## In4GaP2Sb3 [R3m], +2% biaxial strain in the (0001) plane
r²SCAN results
lowest Γ-point phonon frequency excluding acoustic modes (imaginary reported as negative): 29.20 1/cm